decomposition of surface-bound MoOF to surface-bound MoO and fluorine adatom on Mo(321) by optB88-vdW//rev-vdW-DF2 (remark: the same calculation in rev-vdW-DF2 missed its lab check) => E_TS − E_IS, with the adsorbed reactant as initial state 0.44 eV
the reaction CF3C(O)CHC(CF)O* → CC(O)CHC(CF3)O* + F* on Ru(0001) by optB88-vdW//rev-vdW-DF2 (remark: the same calculation in rev-vdW-DF2 missed its lab check) => E_TS − E_IS, with the adsorbed reactant as initial state 0.46 eV
surface reaction Mo(OH)Cl4(ads) → MoOCl4(ads) + H(ads) on the Mo/N-terminated (001) plane of β-Mo2N by r2SCAN+rVV10//rev-vdW-DF2 (remark: the same calculation in rev-vdW-DF2 missed its lab check; may include the slab's own magnetism) => E_TS − E_IS, with the adsorbed reactant as initial state 1.51 eV
reaction W(N(CH3)2)2* → W(CH3NCH2)(N(CH3)2)* + H* on W(110) by r2SCAN+rVV10//rev-vdW-DF2 (remark: the same calculation in rev-vdW-DF2 missed its lab check) => E_TS − E_IS, with the adsorbed reactant as initial state 0.96 eV
decomposition of surface-bound Rh(CH2CHCH2) to surface-bound Rh(CH2CHCH) and hydrogen adatom on Rh(111) by RPBE//rev-vdW-DF2 => E_TS − E_IS, with the adsorbed reactant as initial state 1.08 eV
decomposition of surface-bound CH3C to surface-bound CH2C and hydrogen adatom on Ir(111) by optB88-vdW//rev-vdW-DF2 (remark: the same calculation in rev-vdW-DF2 missed its lab check) => E_TS − E_IS, with the adsorbed reactant as initial state 1.02 eV
reaction NH* → H* + N* on Si/Ti-terminated C54-TiSi2(131) (axes a < b < c) by r2SCAN+rVV10//rev-vdW-DF2 (remark: the same calculation in rev-vdW-DF2 missed its lab check) => E_TS − E_IS, with the adsorbed reactant as initial state 1.74 eV
the reaction cyclo[CH(SiH)CHCHCHCH]* → (Cp)* + SiH* on Si-terminated CoSi2(111) by RPBE//rev-vdW-DF2 (remark: the barrier may be too low, as DFT didn't follow the whole path) => E_TS − E_IS, with the adsorbed reactant as initial state 1.22 eV
surface reaction CH3C(CH)(CH3)NH2_ads → CH3C(CH)CH3_ads + NH2_ads over Cu(111) by optB88-vdW//rev-vdW-DF2 (remark: the same calculation in rev-vdW-DF2 missed its lab check) => E_TS − E_IS, with the adsorbed reactant as initial state 1.11 eV
decomposition of surface-bound AlH2 to surface-bound AlH and hydrogen adatom on Pt(111) by rev-vdW-DF2 (remark: this method missed its lab check; a bond is so stretched that an adsorbate may be little more than its pieces) => E_TS − E_IS, with the adsorbed reactant as initial state 0.04 eV
*CNH2 → *CNH + *H on t-MoSi2(112) (tetragonal phase, Si-terminated) by RPBE//rev-vdW-DF2 => E_TS − E_IS, with the adsorbed reactant as initial state 1.22 eV